transition-state theory on optB88-vdW//r2SCAN+rVV10 run on amorphous SiO2 with 4.1 OH per nm², reaction C4H12NSi* + H2O → C4H13NOSi + H* at a full inhibitor layer of bis(dimethylamino)dimethylsilane (bound by SiMe2(NMe2)2 + H* → SiC4H12N* + C2H7N; 2.1 per nm²), 1.45 nm² cell, gas at 10 Pa (remark: r2SCAN+rVV10 missed its lab check on layers' densities and losses; one patch of a glass that a learned potential made; the loss may only thin the layer; the slab has a lower form) finished: log10 of the net rate per site in s⁻¹, ignoring competing reactions (150 °C) = -11.6, log10 of the net rate per site in s⁻¹, ignoring competing reactions (250 °C) = -9.4, log10 of the net rate per site in s⁻¹, ignoring competing reactions (350 °C) = -7.9, log10 of the net rate per site in s⁻¹, ignoring competing reactions (450 °C) = -6.8